We ran DFT-HSE06 on LaKO2 (space group R3m) and found that its computed band gap is 5.3 eV.
We ran DFT-r2SCAN on AgMgCsSe2 (space group Cmme) and found that its static dielectric constant is 9.